First-principles data

* the reaction AlH(CH3)2Cl* + Cu* → Al(CH3)2Cl* + CuH* on Al/Cu-terminated η2-CuAl(001) (axes b < c < a): harmonic transition-state theory on rev-vdW-DF2 (remark: this method missed its lab check on barriers; the saddle is only one stage's, and another may be higher; DFT didn't follow the whole path) log10 of the forward reaction rate per site in s⁻¹ at unit coverages and 200 °C 7.3, log10 of the forward reaction rate per site in s⁻¹ at unit coverages and 300 °C 8.2, log10 of the forward reaction rate per site in s⁻¹ at unit coverages and 400 °C 8.8, base-10 logarithm of the per-site reverse rate constant in s⁻¹ at 300 °C and unit coverages 4.8
* the reaction AlH3(N(CH3)3)* → AlH2(N(CH3)3)* + H* on Al-terminated NiAl(100): harmonic transition-state theory on r²SCAN+rVV10//rev-vdW-DF2 (remark: the same calculation in rev-vdW-DF2 missed its lab check on barriers) log10 of the rate constant of the forward reaction in s⁻¹ at 200 °C 7.5, log10 of the rate constant of the forward reaction in s⁻¹ at 300 °C 8.5, log10 of the rate constant of the forward reaction in s⁻¹ at 400 °C 9.3, base-10 logarithm of the per-site reverse rate constant in s⁻¹ at 300 °C and unit coverages 8.9, log10 of the reactive uptake coefficient per gas-surface collision at T = 300 °C 0.0
* SiH3SiH2* → SiH3* + SiH2* on the Ni/Si-terminated NiSi(010) surface (b < a < c): harmonic transition-state theory on RPBE//rev-vdW-DF2 (remark: further bonds break past the saddle) log10 of the rate constant of the forward reaction in s⁻¹ at 200 °C 10.0, log10 of the rate constant of the forward reaction in s⁻¹ at 300 °C 10.5, log10 of the rate constant of the forward reaction in s⁻¹ at 400 °C 10.9
* scission of surface-bound Mo(PF3)6 into surface-bound Mo(PF3)5 and PF3 on Mo(110) predosed with H to 4.6 atoms/nm², 1.75 nm² cell: harmonic transition-state theory on r²SCAN+rVV10//rev-vdW-DF2 (remark: the same calculation in rev-vdW-DF2 missed its lab check on clean surfaces' barriers; a ligand is bound by another atom than usual; only an estimate, as no saddle converged; may be too fast, as any rise to the separated fragments isn't counted) log10 of the rate constant of the forward reaction in s⁻¹ at 200 °C 9.6, log10 of the rate constant of the forward reaction in s⁻¹ at 300 °C 10.0, log10 of the rate constant of the forward reaction in s⁻¹ at 400 °C 10.2
* the reaction Si2H6* → 2 SiH3* on Si-terminated NbSi2(10-12) precovered with 9.1 Cl per nm², 1.53 nm² cell: harmonic transition-state theory on rev-vdW-DF2 (remark: this method missed its lab check on clean surfaces' barriers; the surface itself rearranges; the layer rearranges into a lower form than its reference; an adsorbed state may be short-lived; it may split as it lands; the layer has a lower arrangement that the search missed; counts from the reactant's rearranged layer; the top may be too high, as its layer is in a higher form than the reactant's; the search may have missed a lower arrangement of the layer; may include a further rebuilding of the surface; getting through the layer probably has a higher barrier; only an estimate, as no saddle converged) log10 of the rate constant of the forward reaction in s⁻¹ at 200 °C -4.7, log10 of the rate constant of the forward reaction in s⁻¹ at 300 °C -2.2, log10 of the rate constant of the forward reaction in s⁻¹ at 400 °C -0.5
* loss of one H atom from adsorbed SiHF3 to the Rh(100) surface, leaving SiF3* and H*: harmonic transition-state theory on rev-vdW-DF2 (remark: this method missed its lab check on barriers; it probably has a faster way to split; no saddle was found on the path) log10 of the rate constant of the forward reaction in s⁻¹ at 200 °C 12.4, log10 of the rate constant of the forward reaction in s⁻¹ at 300 °C 12.6, log10 of the rate constant of the forward reaction in s⁻¹ at 400 °C 12.7, base-10 logarithm of the per-site reverse rate constant in s⁻¹ at 300 °C and unit coverages 0.6, log10 of the reactive uptake coefficient per gas-surface collision at T = 300 °C -1.0
* reaction Pt(CH2CHCH2)2* → Pt(CH2CHCH2)* + CH2CHCH2* on Si-terminated PtSi(011) (axes b < a < c) precovered with 5.7 Cl per nm², 1.58 nm² cell: harmonic transition-state theory on rev-vdW-DF2 (remark: this method missed its lab check on clean surfaces' barriers; the saddle is mainly another motion than the bond's breaking; may be too fast, as any rise to the separated fragments isn't counted) log10 of the rate constant of the forward reaction in s⁻¹ at 200 °C 8.9, log10 of the rate constant of the forward reaction in s⁻¹ at 300 °C 9.7, log10 of the rate constant of the forward reaction in s⁻¹ at 400 °C 10.2, log₁₀ of the reaction probability per gas-surface collision at 300 °C, without blocking by the layer -4.0
* reaction Al(hfac)I2* → Al(hfac)I* + I* on Al/Cu-terminated θ-CuAl2(101), hfac: hexafluoroacetylacetonate: harmonic transition-state theory on optB88-vdW//rev-vdW-DF2 (remark: the same calculation in rev-vdW-DF2 missed its lab check on barriers) log10 of the rate constant of the forward reaction in s⁻¹ at 200 °C 11.0, log10 of the rate constant of the forward reaction in s⁻¹ at 300 °C 11.2, log10 of the rate constant of the forward reaction in s⁻¹ at 400 °C 11.4, base-10 logarithm of the per-site reverse rate constant in s⁻¹ at 300 °C and unit coverages 5.1, log10 of the reactive uptake coefficient per gas-surface collision at T = 300 °C 0.0
* Al(CH3CH(CH2)CH3)2Cl* → Al(CH3CH(CH2)CH3)Cl* + CH3CH(CH2)CH3* on the Al/Ru-terminated RuAl(110) surface: harmonic transition-state theory on optB88-vdW//rev-vdW-DF2 (remark: the same calculation in rev-vdW-DF2 missed its lab check on barriers) log10 of the rate constant of the forward reaction in s⁻¹ at 200 °C 10.7, log10 of the rate constant of the forward reaction in s⁻¹ at 300 °C 11.1, log10 of the rate constant of the forward reaction in s⁻¹ at 400 °C 11.4, base-10 logarithm of the per-site reverse rate constant in s⁻¹ at 300 °C and unit coverages 9.1, log10 of the reactive uptake coefficient per gas-surface collision at T = 300 °C 0.0
* CH3CHNHCH3(a) → CH3CNHCH3(a) + H(a) on CoSi2(110)-Co/Si: harmonic transition-state theory on rev-vdW-DF2 (remark: this method missed its lab check on barriers) log10 of the rate constant of the forward reaction in s⁻¹ at 200 °C 2.3, log10 of the rate constant of the forward reaction in s⁻¹ at 300 °C 4.1, log10 of the rate constant of the forward reaction in s⁻¹ at 400 °C 5.4, base-10 logarithm of the per-site reverse rate constant in s⁻¹ at 300 °C and unit coverages 8.2
* reaction SiH2I2* → SiHI2* + H* on Co/Si-terminated CoSi(100) precovered with 1.9 (EtCp) per nm², 1.56 nm² cell: harmonic transition-state theory on rev-vdW-DF2 (remark: this method missed its lab check on clean surfaces' barriers; it may split as it lands) log10 of the rate constant of the forward reaction in s⁻¹ at 200 °C 11.3, log10 of the rate constant of the forward reaction in s⁻¹ at 300 °C 11.7, log10 of the rate constant of the forward reaction in s⁻¹ at 400 °C 11.9
* reaction Hf(N(CH3)2)3(Cp)* → Hf(N(CH3)2)2(Cp)* + N(CH3)2* on Si-terminated HfSi(210) (axes b < c < a): harmonic transition-state theory on RPBE//rev-vdW-DF2 (remark: DFT didn't follow the whole path; the reactant is unbound in this method, so this means little) log10 of the rate constant of the forward reaction in s⁻¹ at 200 °C 5.0, log10 of the rate constant of the forward reaction in s⁻¹ at 300 °C 6.2, log10 of the rate constant of the forward reaction in s⁻¹ at 400 °C 7.1
* NH3(ads) → NH2(ads) + H(ads) on Ir(111) at a Cl precoverage of 7.8 nm⁻², 1.03 nm² cell: harmonic transition-state theory on r²SCAN+rVV10//rev-vdW-DF2 (remark: the same calculation in rev-vdW-DF2 missed its lab check on clean surfaces' barriers; the layer rearranges into a higher form than its reference, and a lower one may exist; the search may have missed a lower arrangement of the layer) log10 of the rate constant of the forward reaction in s⁻¹ at 200 °C -7.3, log10 of the rate constant of the forward reaction in s⁻¹ at 300 °C -3.6, log10 of the rate constant of the forward reaction in s⁻¹ at 400 °C -1.1, base-10 logarithm of the per-site reverse rate constant in s⁻¹ at 300 °C and unit coverages 9.2, log₁₀ of the reaction probability per gas-surface collision at 300 °C, without blocking by the layer -5.7
* surface decomposition of CHCHCHCHCH* to CHCHCHCHC* + H* on the Si termination of Mo5Si3(110): harmonic transition-state theory on r²SCAN+rVV10//rev-vdW-DF2 (remark: the same calculation in rev-vdW-DF2 missed its lab check on barriers) log10 of the rate constant of the forward reaction in s⁻¹ at 200 °C 4.0, log10 of the rate constant of the forward reaction in s⁻¹ at 300 °C 5.6, log10 of the rate constant of the forward reaction in s⁻¹ at 400 °C 6.8, base-10 logarithm of the per-site reverse rate constant in s⁻¹ at 300 °C and unit coverages 4.5
* reaction RuCp2* → Ru(cyclo[CCHCHCHCH])(Cp)* + H* on Ru(10-15) precovered with 8.9 O per nm², 1.69 nm² cell: harmonic transition-state theory on r²SCAN+rVV10//rev-vdW-DF2 (remark: the same calculation in rev-vdW-DF2 missed its lab check on clean surfaces' barriers; the layer rearranges into a higher form than its reference, and a lower one may exist; an adsorbate's ring lies on the surface, and has nearly left its metal; the layer has a lower arrangement that the search missed; the search may have missed a lower arrangement of the layer; may be too fast, as any rise to the separated fragments isn't counted) log10 of the rate constant of the forward reaction in s⁻¹ at 200 °C 5.9, log10 of the rate constant of the forward reaction in s⁻¹ at 300 °C 7.3, log10 of the rate constant of the forward reaction in s⁻¹ at 400 °C 8.4
* the reaction SiBr4* → SiBr3* + Br* on Si-terminated Mo3Si(110) precovered with 11.8 Si per nm², 1.35 nm² cell: harmonic transition-state theory on optB88-vdW//rev-vdW-DF2 (remark: the same calculation in rev-vdW-DF2 missed its lab check on clean surfaces' barriers; the saddle is mainly another motion than the bond's breaking) log10 of the rate constant of the forward reaction in s⁻¹ at 200 °C 8.0, log10 of the rate constant of the forward reaction in s⁻¹ at 300 °C 8.8, log10 of the rate constant of the forward reaction in s⁻¹ at 400 °C 9.4, log10 of the reactive uptake coefficient per gas-surface collision at T = 300 °C -2.0